crystal	symmetry	system	method	remark	result
Ga₂S₃ (gallium(III) sulfide)	Imm2	-	DFT-r2SCAN	doubtful: two programs disagree under PBEsol	average nearest-neighbor distance ⟨d_NN⟩ 2.249 Å
CdPb3S3Se	R3m	-	DFT-r2SCAN	-	formation energy -0.55 eV per atom
Sc2NiPd	P4/mmm	-	DFT-PBEsol	doubtful; without LO-TO splitting	highest Γ-point phonon frequency 259 cm-1
GaRhRuTa	F-43m	-	DFT (LDA)	-	cell volume per atom 14.2 Å³/atom
IrPtCu	P4/nmm	-	MACE-MPA-0 (machine-learned potential)	-	elastic stiffness c44 124.0 GPa; ν_VRH 0.304; longitudinal wave velocity of the polycrystalline aggregate 4.606 km/s; speed of sound (shear waves, polycrystal) 2.443 km/s; Θ_D (elastic) 336.7 K
L12 CrPd₃	-	uniaxial strain ε = -1% along [001]	MS0	-	cell volume per atom 14.3 Å³/atom
BaLiMg₂	P4/mmm	-	DFT-HSE06	-	cell volume per atom 34.0 Å³/atom
CuTe₂Y	I-42d	-	DFT-HSE06	-	conduction-band effective mass 1.13 m0
ZnSiN₂ (zinc silicon nitride)	R3m	P = 9 GPa	r2SCAN+D4	-	cell volume per atom 10.0 Å³/atom
MgSSeZn	R3m	-	DFT-HSE06	-	theoretical E_g 3.05 eV
IrPrPt	Imma	-	MVS	-	net magnetic moment μ 0.75 Bohr magnetons per atom
InS₂Sb₃Se₂Te₂	Cm	-	DFT (LDA)	-	theoretical minimum direct band gap 0.379 eV